Computed values

m-hafnium dioxide, Si–vacancy complex (Si_Hf–Va_O), O sublattice position coordinated by 3 Hf atoms, mean separation 2.08 Å, total spin magnetization 0 μB (charge state -2), 1 μB (charge state -3), metastable state of the -3 defect
functional: HSE06 hybrid DFT
remark: it has rearranged away from the named sites; one charge is never the lowest (negative U); such values missed their lab check
Franck–Condon energy E_FC in final charge state -2, from the ground-state geometry of initial charge state -3: 1.09 eV
dimensionless Huang–Rhys coupling constant S for the defect relaxing in charge state -2 from its charge -3 geometry: 45
effective phonon energy ħΩ in charge state -2, along the -2/-3 configuration coordinate: 20 meV
effective phonon energy ħΩ in charge state -3, along the -2/-3 configuration coordinate: 19 meV